{"compound": "ZrNiBN", "space_group": "P4/nmm", "method": "DFT-r2SCAN", "450 nm reflectance [%]": 38, "550 nm reflectance [%]": 44, "633 nm reflectance [%]": 52, "650 nm reflectance [%]": 53}
{"compound": "Y₆As₅Se", "space_group": "C2/m", "method": "DFT-r2SCAN", "450 nm reflectance [%]": 35, "550 nm reflectance [%]": 35, "633 nm reflectance [%]": 33, "650 nm reflectance [%]": 33}